Computed values

an isolated pair of neutral Sc and La atoms, lowest electronic state found, relative to the separate atoms | scalar-relativistic r2SCAN (remark: not checked against measurements; r2SCAN's free La atom has a configuration that isn't the lowest in CCSD(T)) | E_int at R = 1.6 Å 13.61 eV | E_int at R = 1.8 Å 4.824 eV | E_int at R = 2 Å 0.628 eV | E_int at R = 2.2 Å -1.010 eV | E_int at R = 2.4 Å -1.602 eV
gaseous MoFCl2, name: dichlorofluoromolybdenum | ωB97X-D3(BJ) | distance between Mo and F 1.846 Å | Mo–Cl interatomic distance (central atom to ligand) 2.243 Å | Cl–Mo–Cl angle 119 deg | Cl–Mo–F angle 121 deg